First-principles data

[HSE06] 4H-carborundum (No. 186), Ar_i center (remark: the carriers may be the host's own; a lower state may be missing; a charge may not be stable; this method missed its lab check on levels): full width at half maximum of the emission band at 300 K for hole capture at charge 0 = 0.57 eV